| Compound | Space group | Method | ΔE_f [eV/atom] | experiment |
|---|---|---|---|---|
| Sn2SiO4 | P2 | r2SCAN+rVV10 | -2.11 | - |
| Li5Fe3Ti2O10 | P1 | r2SCAN+U | -2.38 | - |
| CuAuGeSe3 | P21/c | r2SCAN+rVV10 | -0.18 | - |
| Ca3P2 | P-3m1 | DFT-r2SCAN | -1.32 | Ca3P2 (phase not stated): formation enthalpy -506.5 kJ/mol (298 K, relative to white phosphorus) |
| AlFe₂LiSi₂ | P4mm, tetragonal | DFT-r2SCAN | -0.15 | - |
| Al₂HfSe₅ | C2/m, monoclinic | r2SCAN+rVV10 | -1.16 | - |
| Ag₂InO₆Sb | P1̄, triclinic | r2SCAN+rVV10 | -1.12 | - |
| GdCu2O4 | C2/c | r2SCAN+U | -1.89 | - |
| BaMoSe₆Sr₂ | I4/mcm, tetragonal | DFT-r2SCAN | -1.41 | - |
| Ge₂Mn₂Na | I4/mmm, tetragonal | DFT-r2SCAN | -0.17 | - |
| BaO₅Zn₄ | Pca2₁, orthorhombic | DFT-r2SCAN | -1.82 | - |
| N₄NaTaW | Pnma, orthorhombic | DFT-r2SCAN | -0.85 | - |